Computed values

A neutral Ge interstitial in Ge2STe [Cm] (36-atom cell, from the pure elements) was studied in PBEsol (remark: doubtful: it includes the strain energy of another functional's geometry), where its defect formation energy equals 0.8 eV.
A neutral Liᵢ center in BaZnPF [P4/nmm, No. 129] (pure-element reservoirs, 32-atom supercell) was studied in SevenNet-l3i5 (machine-learned potential), where its defect formation energy equals -0.1 eV.
A neutral V_Si center (site 2 of 2) in R8 Si (pure-element reservoirs, 32-atom supercell) was studied in PBEsol, where its defect formation energy equals 2.4 eV.
A neutral Inᵢ center in ScInAlAs₃ [P3m1, No. 156] (pure-element reservoirs, 24-atom supercell) was studied in PW91 (remark: doubtful: it includes the strain energy of another functional's geometry), where its defect formation energy equals 2.2 eV.